Relaxed structures from a DFT study of Cu on Cd's site at the I2 stacking fault on (0001) in CdSe (P63mc)

They can include metastable forms, forms that only their symmetry keeps from distorting, and reference structures, such as a clean host or a free molecule. Many lattices were held, and may come from another functional. Learned potentials proposed many of the starting structures, and made any amorphous part.

A periodic cell with the fault and a point defect at one site (95 Cd, 1 Cu and 96 Se atoms, charge -1), relaxed in r2SCAN:
192
Lattice="13.0401 -7.5287 0 0 15.0574 0 -2.1733 -1.2548 28.355" pbc="T T T"
Cd 10.866 -3.766 0.001
Cd 8.695 -0.002 -0.001
Cd 10.867 3.762 0.004
Cd -0.001 7.528 0.001
Cd 4.347 7.53 -0.001
Cd 8.693 7.529 0.004
Cd 2.172 11.291 0.001
Cd 6.52 11.291 0.001
Se 6.517 -3.768 2.668
Se 10.861 -3.768 2.668
Se -0.005 -0.003 2.662
Se 4.343 -0.004 2.659
Se 8.691 -0.004 2.664
Se 2.168 3.762 2.659
Se 6.517 3.762 2.659
Se 10.864 3.761 2.67
Se -0.005 7.527 2.668
Se 4.343 7.528 2.664
Se 8.689 7.527 2.67
Se 2.168 11.289 2.668
Cd 10.865 -6.277 3.565
Cd 4.342 -2.512 3.56
Cd 8.688 -2.511 3.566
Cd 2.169 1.252 3.553
Cd 6.515 1.252 3.553
Cd 10.861 1.251 3.568
Cd -0.004 5.016 3.561
Cd 4.342 5.015 3.553
Cd 8.688 5.016 3.562
Cd 2.17 8.779 3.566
Cd 6.514 8.78 3.568
Cd -0.003 12.547 3.566
Se 10.872 -6.276 6.226
Se 4.346 -2.506 6.221
Se 8.692 -2.504 6.227
Se 2.176 1.256 6.212
Se 6.517 1.257 6.212
Se 10.862 1.253 6.228
Se 0.003 5.017 6.221
Se 4.347 5.015 6.212
Se 8.69 5.017 6.222
Se 2.177 8.78 6.227
Se 6.516 8.78 6.228
Se 0.001 12.553 6.226
Cd 6.518 -3.764 7.119
Cd 10.867 -3.763 7.118
Cd 0.011 0.007 7.131
Cd 4.347 0.005 7.126
Cd 8.681 0.007 7.132
Cd 2.178 3.762 7.126
Cd 6.515 3.762 7.126
Cd 10.867 3.767 7.119
Cd -0.001 7.527 7.119
Cd 4.347 7.515 7.132
Cd 8.695 7.528 7.119
Cd 2.175 11.292 7.119
Se 6.515 -3.768 9.774
Se 10.863 -3.762 9.774
Se 0.024 0.014 9.787
Se 4.345 0.01 9.775
Se 8.666 0.014 9.788
Se 2.18 3.759 9.775
Se 6.508 3.758 9.775
Se 10.866 3.768 9.775
Se -0.006 7.528 9.774
Se 4.344 7.498 9.788
Se 8.695 7.528 9.775
Se 2.173 11.289 9.775
Cd 10.874 -6.277 10.659
Cd 4.345 -2.495 10.661
Cd 8.689 -2.502 10.659
Cd 2.193 1.267 10.748
Cd 6.497 1.266 10.75
Cd 10.855 1.252 10.659
Cd 0.011 5.011 10.66
Cd 4.345 4.994 10.75
Cd 8.677 5.01 10.661
Cd 2.177 8.776 10.659
Cd 6.511 8.776 10.659
Cd 0 12.557 10.659
Se 10.893 -6.259 13.315
Se 4.347 -2.498 13.313
Se 8.67 -2.493 13.315
Se 10.842 1.268 13.315
Se 0.009 5.015 13.312
Se 8.687 5.016 13.313
Se 2.176 8.756 13.315
Se 6.518 8.756 13.315
Se 0.024 12.565 13.315
Se 2.352 1.359 13.375
Se 6.345 1.359 13.376
Se 4.348 4.814 13.377
Cd 2.191 -1.154 14.15
Cd 0.095 2.477 14.149
Cd 8.693 -5.018 14.164
Cd 10.872 -1.257 14.16
Cd 6.503 -1.155 14.15
Cu 4.348 2.51 14.187
Cd 8.601 2.478 14.15
Cd 2.251 6.21 14.15
Cd 6.445 6.211 14.15
Cd 10.864 6.274 14.161
Cd 0 10.039 14.164
Cd 4.346 10.045 14.161
Se 4.348 2.51 16.629
Se 8.695 -5.018 16.833
Se 10.864 -1.252 16.831
Se 2.186 -1.245 16.828
Se 6.511 -1.245 16.828
Se 0.015 2.517 16.827
Se 8.682 2.516 16.828
Se 2.177 6.261 16.828
Se 6.52 6.261 16.828
Se 10.873 6.278 16.831
Se 0.001 10.04 16.833
Se 4.348 10.035 16.831
Cd 6.518 -3.75 17.692
Cd 10.881 -3.767 17.692
Cd 0.014 0.009 17.692
Cd 8.683 0.008 17.692
Cd 4.348 0.088 17.659
Cd 2.251 3.722 17.659
Cd 6.445 3.722 17.658
Cd 10.855 3.763 17.692
Cd 0.011 7.521 17.692
Cd 4.348 7.516 17.692
Cd 8.686 7.52 17.692
Cd 2.178 11.307 17.692
Se 4.349 0.012 20.349
Se 2.185 3.76 20.349
Se 6.514 3.761 20.348
Se 6.522 -3.76 20.37
Se 10.871 -3.765 20.369
Se 0.002 0.001 20.37
Se 8.697 0.001 20.37
Se 10.867 3.764 20.369
Se 0.005 7.528 20.369
Se 4.349 7.531 20.37
Se 8.693 7.529 20.369
Se 2.175 11.297 20.37
Cd 8.695 -5.018 21.24
Cd 10.87 -1.255 21.24
Cd 2.185 -1.245 21.233
Cd 6.514 -1.245 21.233
Cd 0.014 2.515 21.233
Cd 4.35 2.511 21.249
Cd 8.684 2.514 21.233
Cd 2.179 6.264 21.233
Cd 6.519 6.263 21.233
Cd 10.868 6.274 21.24
Cd 0.002 10.039 21.24
Cd 4.349 10.041 21.24
Se 8.695 -5.019 23.914
Se 2.178 -1.254 23.91
Se 6.522 -1.254 23.91
Se 10.869 -1.254 23.915
Se 0.004 2.512 23.91
Se 4.35 2.511 23.921
Se 8.694 2.511 23.91
Se 2.176 6.274 23.91
Se 6.522 6.272 23.91
Se 10.869 6.274 23.915
Se 0.002 10.039 23.914
Se 4.349 10.038 23.915
Cd 6.522 -3.762 24.794
Cd 10.87 -3.764 24.793
Cd 0.004 0.002 24.789
Cd 4.35 -0.001 24.796
Cd 8.694 0.002 24.792
Cd 2.175 3.766 24.795
Cd 6.525 3.766 24.798
Cd 10.867 3.763 24.794
Cd 0.004 7.528 24.794
Cd 4.35 7.527 24.792
Cd 8.694 7.528 24.794
Cd 2.176 11.294 24.793
Se 6.519 -3.766 27.465
Se 10.864 -3.764 27.464
Se -0.001 -0.002 27.46
Se 4.347 -0.002 27.465
Se 8.694 0 27.464
Se 2.172 3.765 27.465
Se 6.522 3.765 27.468
Se 10.866 3.761 27.465
Se -0.001 7.528 27.465
Se 4.348 7.527 27.464
Se 8.691 7.528 27.465
Se 2.173 11.289 27.465
Cd 2.172 -1.257 28.349
Cd -0.002 2.508 28.349
Cd 4.347 2.509 28.349
Cd 10.865 6.272 28.35

A periodic cell with the fault and a point defect at one site (95 Cd, 1 Cu and 96 Se atoms, charge -1), relaxed in r2SCAN:
192
Lattice="13.0401 -7.5287 0 0 15.0574 0 -2.1733 -1.2548 28.355" pbc="T T T"
Cd 6.521 -3.767 0.022
Cd 10.87 -3.768 0.021
Cd 4.349 -0.004 0
Cd 8.694 -0.002 0.022
Cd 2.174 3.763 -0.001
Cd 6.52 3.76 0.023
Cd 10.87 3.762 0.022
Cd 0.002 7.525 0.022
Cd 4.348 7.524 0.021
Cd 8.696 7.527 0.022
Cd 2.175 11.292 0.022
Cd -0.001 15.053 -0.002
Se 6.514 -3.765 2.682
Se 10.868 -3.768 2.681
Se -0.003 -0.002 2.657
Se 4.344 -0.002 2.658
Se 8.687 0 2.682
Se 2.171 3.762 2.658
Se 6.514 3.76 2.683
Se 10.868 3.764 2.683
Se -0.003 7.522 2.682
Se 4.344 7.522 2.682
Se 8.695 7.529 2.683
Se 2.171 11.294 2.682
Cd 10.875 -6.28 3.583
Cd 4.342 -2.501 3.583
Cd 8.692 -2.513 3.574
Cd 6.506 1.248 3.583
Cd 2.17 1.252 3.56
Cd 10.864 1.253 3.577
Cd 0.006 5.009 3.583
Cd 4.335 5.009 3.583
Cd 8.689 5.016 3.574
Cd 2.17 8.783 3.574
Cd 6.517 8.781 3.577
Cd 0 12.557 3.583
Se 10.886 -6.284 6.237
Se 4.345 -2.487 6.237
Se 8.696 -2.512 6.231
Se 6.497 1.244 6.238
Se 2.171 1.254 6.201
Se 10.865 1.255 6.235
Se 0.018 5.007 6.238
Se 4.325 5.006 6.238
Se 8.688 5.017 6.231
Se 2.172 8.788 6.231
Se 6.518 8.783 6.234
Se 0 12.571 6.237
Cd 6.511 -3.757 7.118
Cd 10.875 -3.769 7.121
Cd 8.681 0.003 7.119
Cd 6.509 3.759 7.119
Cd 10.873 3.772 7.118
Cd 0.001 7.518 7.119
Cd 4.343 7.517 7.119
Cd 8.702 7.532 7.118
Cd 2.173 11.303 7.12
Cd 0.028 0.017 7.203
Cd 4.314 0.017 7.203
Cd 2.171 3.728 7.203
Se 10.871 -3.768 9.774
Se 6.492 -3.748 9.775
Se 8.664 0.012 9.775
Se 0.177 0.104 9.832
Se 4.163 0.105 9.832
Se 2.17 3.555 9.832
Se 6.509 3.76 9.773
Se 10.887 3.78 9.775
Se -0.001 7.5 9.776
Se 4.341 7.5 9.776
Se 8.715 7.542 9.774
Se 2.17 11.302 9.774
Cd 10.958 -6.309 10.605
Cd 8.693 -2.512 10.621
Cd 4.325 -2.409 10.606
Cd 6.421 1.221 10.606
Cd 10.863 1.255 10.622
Cd 0.075 4.954 10.606
Cd 4.265 4.954 10.605
Cd 8.686 5.017 10.621
Cd 2.169 8.788 10.621
Cd 6.516 8.783 10.622
Cd 0.014 12.648 10.605
Cu 2.169 1.254 10.652
Se 2.173 1.257 13.088
Se 10.88 -6.266 13.284
Se 4.336 -2.497 13.284
Se 8.689 -2.504 13.291
Se 6.506 1.263 13.284
Se 10.867 1.257 13.291
Se 0.003 5.007 13.284
Se 4.345 5.007 13.284
Se 8.698 5.024 13.291
Se 2.173 8.781 13.291
Se 6.52 8.786 13.291
Se 0.012 12.559 13.284
Cd 8.707 -5.021 14.146
Cd 10.878 -1.262 14.146
Cd 2.174 -1.166 14.114
Cd 6.507 -1.244 14.148
Cd 0.075 2.469 14.114
Cd 4.272 2.469 14.113
Cd 8.68 2.508 14.146
Cd 2.174 6.261 14.147
Cd 6.51 6.267 14.146
Cd 10.881 6.284 14.148
Cd 0.003 10.055 14.147
Cd 4.344 10.055 14.146
Se 8.699 -5.017 16.823
Se 6.521 -1.251 16.824
Se 10.872 -1.254 16.822
Se 2.177 -1.244 16.802
Se 0.011 2.508 16.802
Se 4.343 2.507 16.801
Se 8.695 2.511 16.822
Se 2.177 6.274 16.824
Se 6.522 6.275 16.822
Se 10.872 6.278 16.825
Se 0.004 10.042 16.823
Se 4.35 10.042 16.822
Cd 6.525 -3.761 17.695
Cd 10.883 -3.769 17.687
Cd 0.011 0.006 17.695
Cd 4.344 0.006 17.695
Cd 8.697 0.001 17.696
Cd 2.178 3.759 17.695
Cd 6.511 3.76 17.687
Cd 10.869 3.768 17.696
Cd 0.006 7.531 17.695
Cd 4.349 7.532 17.696
Cd 8.697 7.529 17.696
Cd 2.177 11.309 17.687
Se 6.523 -3.763 20.37
Se 10.872 -3.764 20.364
Se 0.003 0.001 20.37
Se 4.351 0.001 20.37
Se 8.697 0 20.37
Se 2.177 3.766 20.37
Se 6.521 3.764 20.363
Se 10.868 3.764 20.371
Se 0.003 7.53 20.37
Se 4.35 7.531 20.37
Se 8.694 7.529 20.371
Se 2.176 11.296 20.364
Cd 8.698 -5.017 21.247
Cd 2.177 -1.254 21.249
Cd 6.524 -1.254 21.25
Cd 10.871 -1.256 21.249
Cd 0.004 2.511 21.248
Cd 4.35 2.511 21.25
Cd 8.693 2.51 21.25
Cd 2.177 6.276 21.25
Cd 6.521 6.272 21.249
Cd 10.869 6.275 21.247
Cd 0.004 10.04 21.247
Cd 4.349 10.041 21.249
Se 8.694 -5.019 23.918
Se 2.178 -1.257 23.919
Se 6.525 -1.257 23.921
Se 10.87 -1.254 23.92
Se 0.003 2.511 23.919
Se 4.352 2.51 23.92
Se 8.693 2.507 23.921
Se 2.176 6.275 23.921
Se 6.52 6.27 23.92
Se 10.867 6.271 23.918
Se 0.003 10.035 23.918
Se 4.351 10.036 23.92
Cd 6.523 -3.765 24.814
Cd 10.868 -3.765 24.805
Cd 0.002 -0.002 24.799
Cd 4.351 0 24.806
Cd 8.696 -0.002 24.814
Cd 2.178 3.765 24.805
Cd 6.523 3.763 24.818
Cd 10.869 3.76 24.804
Cd 0.003 7.527 24.814
Cd 4.349 7.528 24.814
Cd 8.693 7.528 24.804
Cd 2.176 11.289 24.805
Se 6.522 -3.767 27.481
Se 10.865 -3.765 27.471
Se 0.001 -0.003 27.464
Se 4.352 -0.001 27.472
Se 8.695 -0.003 27.48
Se 2.178 3.763 27.472
Se 6.522 3.761 27.484
Se 10.869 3.757 27.47
Se 0.002 7.526 27.481
Se 4.348 7.526 27.48
Se 8.691 7.528 27.47
Se 2.175 11.286 27.471

A periodic cell with the fault and a point defect at one site (95 Cd, 1 Cu and 96 Se atoms, charge -1), relaxed in r2SCAN:
192
Lattice="13.0401 -7.5287 0 0 15.0574 0 -2.1733 -1.2548 28.355" pbc="T T T"
Se 6.522 -3.764 2.652
Se 10.869 -3.763 2.652
Se 0.002 0 2.656
Se 4.351 0 2.657
Se 8.695 0.001 2.654
Se 2.177 3.767 2.657
Se 6.522 3.765 2.653
Se 10.869 3.764 2.652
Se 0.002 7.529 2.653
Se 4.349 7.529 2.654
Se 8.695 7.53 2.652
Se 2.176 11.293 2.652
Cd 10.868 -6.273 3.542
Cd 4.349 -2.51 3.544
Cd 8.695 -2.51 3.542
Cd 2.176 1.256 3.541
Cd 6.524 1.257 3.547
Cd 10.869 1.255 3.542
Cd 0.002 5.02 3.544
Cd 4.351 5.02 3.547
Cd 8.695 5.02 3.54
Cd 2.175 8.784 3.542
Cd 6.522 8.785 3.543
Cd 0.002 12.547 3.542
Se 10.867 -6.274 6.208
Se 4.347 -2.51 6.21
Se 8.693 -2.512 6.209
Se 2.175 1.254 6.208
Se 6.521 1.256 6.213
Se 10.87 1.253 6.209
Se 0.001 5.017 6.21
Se 4.35 5.017 6.213
Se 8.695 5.019 6.207
Se 2.173 8.782 6.209
Se 6.521 8.785 6.21
Se 0.001 12.545 6.208
Cd 6.519 -3.764 7.111
Cd 10.867 -3.765 7.107
Cd 0.001 -0.001 7.1
Cd 4.347 -0.001 7.107
Cd 8.695 -0.002 7.103
Cd 2.174 3.763 7.107
Cd 6.525 3.766 7.112
Cd 10.867 3.763 7.106
Cd 0.001 7.525 7.111
Cd 4.348 7.529 7.103
Cd 8.694 7.528 7.106
Cd 2.174 11.292 7.107
Se 6.507 -3.762 9.772
Se 10.861 -3.769 9.767
Se -0.004 -0.003 9.759
Se 4.342 -0.001 9.767
Se 8.69 -0.003 9.763
Se 2.171 3.759 9.767
Se 6.525 3.767 9.773
Se 10.865 3.761 9.766
Se -0.004 7.516 9.772
Se 4.343 7.526 9.763
Se 8.69 7.528 9.766
Se 2.167 11.289 9.767
Cd 10.866 -6.279 10.669
Cd 4.332 -2.507 10.675
Cd 8.687 -2.513 10.661
Cd 2.165 1.249 10.67
Cd 6.516 1.253 10.66
Cd 10.864 1.25 10.66
Cd -0.004 5.004 10.675
Cd 4.344 5.016 10.66
Cd 8.7 5.023 10.674
Cd 2.168 8.779 10.661
Cd 6.515 8.782 10.66
Cd -0.005 12.55 10.669
Se 10.874 -6.281 13.317
Se 4.32 -2.496 13.33
Se 8.688 -2.509 13.315
Se 2.163 1.249 13.318
Se 6.521 1.257 13.315
Se 10.868 1.25 13.314
Se -0.002 4.99 13.33
Se 4.349 5.019 13.315
Se 8.716 5.032 13.33
Se 2.171 8.779 13.315
Se 6.516 8.787 13.314
Se -0.002 12.558 13.317
Cd 8.706 -5.027 14.2
Cd 6.509 -1.258 14.204
Cd 10.872 -1.262 14.204
Cd 4.333 2.502 14.201
Cd 8.695 2.517 14.201
Cd 2.165 6.266 14.204
Cd 6.527 6.272 14.201
Cd 4.343 10.047 14.204
Cd 0 10.053 14.2
Cd 2.151 -1.243 14.293
Cd -0.002 2.485 14.292
Cd 10.885 6.284 14.293
Se 8.696 -5.024 16.852
Se 10.865 -1.286 16.86
Se 1.993 -1.153 16.919
Se 6.49 -1.242 16.859
Se -0.002 2.304 16.919
Se 4.339 2.505 16.853
Se 8.716 2.524 16.857
Se 2.169 6.243 16.86
Se 6.544 6.287 16.857
Se 11.042 6.375 16.919
Se -0.003 10.044 16.852
Se 4.318 10.053 16.86
Cd 6.519 -3.767 17.707
Cd 10.938 -3.834 17.697
Cu -0.003 0 17.729
Cd 4.248 -0.031 17.697
Cd 8.69 -0.001 17.712
Cd 2.097 3.696 17.697
Cd 6.517 3.763 17.706
Cd 10.885 3.861 17.696
Cd -0.003 7.529 17.707
Cd 4.344 7.527 17.712
Cd 8.786 7.497 17.696
Cd 2.148 11.39 17.697
Se 0 0.001 20.177
Se 6.525 -3.767 20.379
Se 10.882 -3.772 20.376
Se 4.334 -0.008 20.376
Se 8.694 0 20.383
Se 2.16 3.758 20.376
Se 6.517 3.763 20.378
Se 10.866 3.782 20.376
Se 0 7.534 20.379
Se 4.347 7.529 20.383
Se 8.708 7.52 20.376
Se 2.174 11.311 20.376
Cd 8.707 -5.027 21.23
Cd 6.508 -1.251 21.238
Cd 10.871 -1.267 21.238
Cd 2.098 -1.209 21.211
Cd 0.001 2.422 21.21
Cd 4.335 2.503 21.23
Cd 8.703 2.519 21.238
Cd 2.17 6.262 21.238
Cd 6.533 6.278 21.238
Cd 10.944 6.319 21.211
Cd 4.338 10.048 21.238
Cd 0 10.055 21.23
Se 8.697 -5.017 23.91
Se 6.522 -1.251 23.915
Se 10.871 -1.255 23.915
Se 2.168 -1.247 23.898
Se 0.004 2.5 23.898
Se 4.351 2.512 23.91
Se 8.7 2.513 23.915
Se 2.177 6.273 23.915
Se 6.526 6.277 23.915
Se 10.881 6.282 23.898
Se 0.004 10.04 23.91
Se 4.349 10.042 23.915
Cd 6.525 -3.763 24.784
Cd 10.878 -3.771 24.778
Cd 0.004 0.002 24.8
Cd 4.34 0.001 24.778
Cd 8.697 0.002 24.784
Cd 2.171 3.758 24.778
Cd 6.524 3.766 24.784
Cd 10.874 3.777 24.778
Cd 0.004 7.532 24.784
Cd 4.351 7.531 24.784
Cd 8.708 7.529 24.778
Cd 2.174 11.306 24.778
Se 6.525 -3.763 27.459
Se 10.872 -3.764 27.455
Se 0.005 0.001 27.471
Se 4.35 0.001 27.455
Se 8.697 0.001 27.459
Se 2.176 3.765 27.455
Se 6.523 3.765 27.459
Se 10.871 3.767 27.455
Se 0.004 7.53 27.459
Se 4.35 7.53 27.459
Se 8.699 7.529 27.454
Se 2.177 11.296 27.454
Cd 4.349 -5.017 28.336
Cd 8.699 -5.019 28.336
Cd -2.172 -1.255 28.341
Cd 2.18 -1.255 28.342
Cd 6.522 -1.253 28.338
Cd 0.005 2.513 28.342
Cd 4.349 2.509 28.337
Cd 8.699 2.511 28.336
Cd -2.169 6.273 28.336
Cd 2.177 6.273 28.338
Cd 6.525 6.276 28.336
Cd 0.004 10.042 28.336

A periodic cell with the fault and a point defect at one site (95 Cd, 1 Cu and 96 Se atoms, charge -1), relaxed in r2SCAN:
192
Lattice="13.0401 -7.5287 0 0 15.0574 0 -2.1733 -1.2548 28.355" pbc="T T T"
Se 6.521 -3.76 2.65
Se 10.871 -3.762 2.644
Se 0.016 0.009 2.636
Se 4.34 0.009 2.635
Se 8.694 0.004 2.649
Se 2.178 3.755 2.635
Se 6.524 3.767 2.644
Se 10.873 3.768 2.65
Se 0.004 7.528 2.65
Se 4.35 7.528 2.649
Se 8.7 7.533 2.65
Se 2.178 11.295 2.644
Cd 10.882 -6.273 3.512
Cd 4.347 -2.497 3.513
Cd 8.698 -2.507 3.518
Cd 2.178 1.258 3.544
Cd 6.513 1.256 3.513
Cd 10.87 1.257 3.518
Cd 0.011 5.013 3.513
Cd 4.344 5.013 3.513
Cd 8.696 5.021 3.518
Cd 2.177 8.787 3.518
Cd 6.523 8.786 3.518
Cd 0.008 12.56 3.512
Se 10.871 -6.272 6.189
Se 4.351 -2.506 6.19
Se 8.698 -2.507 6.193
Se 2.179 1.258 6.212
Se 6.523 1.256 6.189
Se 10.87 1.256 6.193
Se 0.006 5.021 6.19
Se 4.35 5.021 6.19
Se 8.695 5.02 6.193
Se 2.178 8.786 6.193
Se 6.523 8.785 6.193
Se 0.004 12.551 6.189
Cd 6.524 -3.762 7.071
Cd 10.873 -3.763 7.07
Cd 0 0 7.076
Cd 4.356 0 7.08
Cd 8.696 0.002 7.074
Cd 2.178 3.772 7.08
Cd 6.52 3.764 7.072
Cd 10.871 3.766 7.069
Cd 0.004 7.53 7.071
Cd 4.35 7.529 7.074
Cd 8.697 7.531 7.069
Cd 2.178 11.297 7.07
Se 6.527 -3.765 9.742
Se 10.87 -3.76 9.741
Se 0.002 0.001 9.746
Se 4.354 -0.001 9.749
Se 8.696 0.002 9.746
Se 2.177 3.77 9.749
Se 6.519 3.763 9.743
Se 10.868 3.764 9.741
Se 0.003 7.534 9.742
Se 4.35 7.529 9.746
Se 8.694 7.529 9.741
Se 2.179 11.293 9.741
Cd 10.866 -6.271 10.623
Cd 4.353 -2.512 10.629
Cd 8.697 -2.508 10.633
Cd 2.178 1.257 10.624
Cd 6.525 1.256 10.639
Cd 10.869 1.256 10.633
Cd 0.001 5.025 10.629
Cd 4.351 5.022 10.639
Cd 8.693 5.019 10.624
Cd 2.177 8.785 10.633
Cd 6.523 8.784 10.633
Cd 0.003 12.545 10.623
Se 10.865 -6.272 13.287
Se 4.353 -2.515 13.293
Se 8.694 -2.51 13.299
Se 2.177 1.256 13.288
Se 6.521 1.255 13.304
Se 10.868 1.255 13.299
Se 0 5.026 13.293
Se 4.348 5.019 13.304
Se 8.69 5.016 13.29
Se 2.174 8.783 13.299
Se 6.522 8.783 13.299
Se 0.002 12.544 13.287
Cd 8.695 -5.02 14.197
Cd 2.177 -1.257 14.173
Cd 6.521 -1.256 14.197
Cd 10.866 -1.255 14.196
Cd 0.001 2.512 14.173
Cd 4.346 2.508 14.199
Cd 8.696 2.51 14.197
Cd 2.174 6.274 14.197
Cd 6.523 6.274 14.197
Cd 10.866 6.272 14.171
Cd 0.001 10.039 14.197
Cd 4.348 10.036 14.197
Se 2.171 -1.257 16.831
Se -0.003 2.508 16.83
Se 10.864 6.272 16.829
Se 8.694 -5.024 16.856
Se 6.514 -1.256 16.856
Se 10.863 -1.26 16.856
Se 4.34 2.505 16.858
Se 8.694 2.51 16.856
Se 2.17 6.269 16.856
Se 6.521 6.273 16.856
Se -0.003 10.04 16.856
Se 4.341 10.037 16.856
Cd -0.003 -0.002 17.732
Cd 6.518 -3.769 17.751
Cd 10.872 -3.773 17.758
Cd 4.333 -0.007 17.759
Cd 8.689 -0.002 17.753
Cd 2.16 3.756 17.759
Cd 6.515 3.761 17.751
Cd 10.866 3.775 17.758
Cd -0.004 7.529 17.751
Cd 4.344 7.526 17.753
Cd 8.702 7.522 17.758
Cd 2.169 11.302 17.758
Se 6.523 -3.768 20.408
Se 10.885 -3.776 20.412
Se -0.002 -0.001 20.374
Se 4.324 -0.013 20.413
Se 8.691 -0.001 20.411
Se 2.151 3.751 20.413
Se 6.515 3.761 20.408
Se 10.866 3.787 20.412
Se -0.002 7.532 20.408
Se 4.345 7.527 20.411
Se 8.712 7.517 20.413
Se 2.172 11.315 20.412
Cd 8.702 -5.025 21.294
Cd 6.508 -1.252 21.295
Cd 10.868 -1.265 21.296
Cd 4.335 2.503 21.293
Cd 8.7 2.516 21.295
Cd 2.169 6.262 21.296
Cd 6.529 6.277 21.295
Cd -0.001 10.049 21.294
Cd 4.338 10.044 21.295
Cd 2.14 -1.238 21.377
Cd -0.002 2.474 21.377
Cd 10.896 6.29 21.377
Se 8.696 -5.025 23.948
Se 4.337 2.504 23.947
Se -0.003 10.044 23.948
Se 10.865 -1.288 23.952
Se 1.989 -1.152 24.005
Se 6.49 -1.243 23.952
Se -0.004 2.299 24.005
Se 8.715 2.524 23.952
Se 2.168 6.241 23.952
Se 6.544 6.286 23.952
Se 11.044 6.376 24.006
Se 4.317 10.053 23.952
Cd 6.519 -3.768 24.798
Cd 10.94 -3.836 24.786
Cu -0.005 -0.002 24.831
Cd 4.246 -0.034 24.784
Cd 8.69 -0.002 24.803
Cd 2.094 3.693 24.784
Cd 6.514 3.761 24.798
Cd 10.884 3.862 24.785
Cd -0.004 7.529 24.798
Cd 4.343 7.526 24.803
Cd 8.788 7.495 24.785
Cd 2.149 11.392 24.784
Se 0 0 27.273
Se 6.524 -3.767 27.47
Se 10.883 -3.773 27.466
Se 4.332 -0.009 27.465
Se 8.693 0 27.473
Se 2.158 3.757 27.465
Se 6.516 3.763 27.469
Se 10.866 3.783 27.465
Se -0.001 7.535 27.469
Se 4.346 7.529 27.473
Se 8.709 7.519 27.465
Se 2.174 11.312 27.465
Cd 4.336 -5.009 28.328
Cd 8.708 -5.027 28.318
Cd 6.506 -1.252 28.328
Cd -2.096 -1.21 28.304
Cd 2.097 -1.21 28.304
Cd 0.001 2.421 28.304
Cd 4.333 2.502 28.317
Cd 8.703 2.52 28.328
Cd -2.17 6.261 28.328
Cd 2.169 6.261 28.328
Cd 6.533 6.278 28.328
Cd 0 10.056 28.318
